First-principles data

Formula	Symmetry	Case	Theory	Result
CaRh2P2	I4/mmm	compare: structure	DFT-PBEsol	volume in PBEsol 15.28 Å³ per atom; formation energy in PBEsol -1.046 eV per atom
LiAl4B3	P-3m1	-	time-dependent r2SCAN	main peak of electron energy loss by TDDFT 17.1 eV
MnBr3	P31	-	r2SCAN+rVV10, averaged at 300 K	mean hole mass 1.37 mₑ
double perovskite Pb2MgTeO6	R-3	-	a calculation of effective masses (r2SCAN on HSE06's structure, without spin-orbit coupling)	hole mass in the lightest direction 0.95 mₑ; hole mass in the heaviest direction 1.89 mₑ; holes' distance to the next band at their edge 0.54 eV; electrons' least distance to the next band, among the states near their edge 3.47 eV; holes' least distance to the next band, among the states near their edge 0.23 eV
Pb2(BO3)F	P1	gap: HSE06, wavelength: 589, thickness: 500	an independent-particle absorption spectrum (r2SCAN, shifted to HSE06's gap)	calculated height of the onset of absorption above the band gap 0.18 eV; refractive index at 589 nm 2.07; birefringence at 589 nm 0.155
Sc2TcAl	Fm-3m	-	DFT-r2SCAN	resistivity at 300 K of a square wire 8 nm wide in r2SCAN 27.8 μΩ cm
K3InAl4Te8	Cc	-	DFT-r2SCAN	volume 35.8 Å³ per atom
YPt3H	Pm-3m	-	r2SCAN, intrinsic part, bands filled at 300 K	spin Hall conductivity in r2SCAN -88 ħ/e S/cm; spin Hall conductivity in r2SCAN with the spin along its own flow 0 ħ/e S/cm
RbNaSn2O3	R32	-	DFT-HSE06	calculated least direct gap 2.44 eV; density 4.38 g/cm³; energy above competing phases 46 meV/atom
ordered BaZr0.5Ti0.5O3	Fm-3m	-	DFT-r2SCAN	volume 13.7 Å³ per atom
Cs2CrSnBr6	P4/mmm	-	r2SCAN+rVV10	formation energy -1.39 eV per atom
KCuMnSe2	I-4m2	-	r2SCAN+rVV10	mean electron effective mass 0.35 electron masses